compound & space group & case & method & remark & cell spin magnetic moment [μ_B] & largest atomic spin magnetic moment [μ_B] \\
\hline
lanthanum iron aluminum oxide LaFeAl$_2$O$_6$ & #146 & neutral iron antisite on the aluminum site (FeAl) (site 2 of 2), 40-atom cell & TASK & not the ground state & 25 & 4.199 \\
natisite-type TiNa$_2$GeO$_5$ & - & neutral vacant titanium site (VTi), 36-atom cell & r²SCAN+D3(BJ) & doubtful: the cell isn't fully relaxed & 4 & 1.677 \\